First-principles data

Hf6C2N3 [P-31m], dilute Co solute | PBEsol | heat of solution of Co on N's site 1.59 eV | heat of solution of Co on N's site at saturation 2.53 eV | change of volume by one atom of Co on N's site 10.3 Å³